Simulation summary

r2SCAN+rVV10 predicts that CsCuPuTe$_{3}$ (Cmcm, #63) has a magnitude of C$_{Q}$(Cu) of 0.779 MHz and a Cu NQR frequency ν$_{NQR}$ (highest line) of 0.399 MHz.
r2SCAN shifted to the HSE06 gap gives BaSrCaWO6 (F-43m) a lowest photon energy with direct absorption coefficient α$_{dir}$ ≥ 10 μm⁻¹ of 4.87 eV, an α$_{direct}$ at λ = 589 nm of 0.00 per μm and a limiting efficiency of a 0.5-micrometre-thick solar cell based on the direct absorption spectrum of 0.0 %.